Calculated properties

optB88-vdW predicts that CdMgHg2S3Se (space group Pm) (remark: doubtful: it includes the strain energy of another functional's geometry) has an energy of mixing from CdHg3S3Se and CdMg3S3Se in the Amm2 structure of 5.583 meV/atom.